Calculations on Sc3Au2Cu [P4/mmm, No. 123] with GGA-PBEsol (remark: without LO-TO splitting) yield a maximum zone-center phonon frequency (no LO-TO splitting) of 229 cm⁻¹.
With RS-DDH, we obtain for WSTe [R3m] (at 4.5 GPa) a computed band-gap energy of 0.75 eV.
With GGA-PBEsol, we obtain for CaRhO6I [P312, No. 149] a computed smallest valence-to-conduction band gap at the same k-point of 1.489 eV.
Calculations on ordered YSb0.2P0.8 [Immm, No. 71] (sheared by +2.25% between the [010] and [001] axes) with HSE yield a near-Fermi-level density of states (DOS, window half-width ≈ 0.2 eV) of 0.077 states/eV per atom, a ΔE vs. the undeformed cell of 1.685 meV atom⁻¹ and a shear component of the stress tensor of 0.991 GPa.
With N12, we obtain for Na2HgSe2 [I4/mmm] a static dielectric constant ε0 of 8.0.
With r²SCAN, we obtain for LuScAl2O6 [R3, No. 146] an E_form of -3.54 eV per atom.
Calculations on Zr3SeS2H3Cl3 [Cm, No. 8] with HSE06+D3(BJ) yield a highest phonon frequency at q = 0 for the cell used in the calculation of 1440 cm⁻¹ and a ΔH_mix relative to ZrSHCl (R3m) and ZrSeHCl (R3m) of 0.904 meV atom⁻¹.
Calculations on CsK2Ac3Te6 [C2/m, No. 12] with PET-MAD-S 1.6 (machine-learned potential) yield a K0 of 25 GPa.